crystal, symmetry, method, remark, HgSe–CdSe mixing energy (F-43m endmembers as reference) [meV/atom]
HgCd3Se4, P-43m, DFT-PBEsol, doubtful: it includes the strain energy of another functional's geometry, 3.409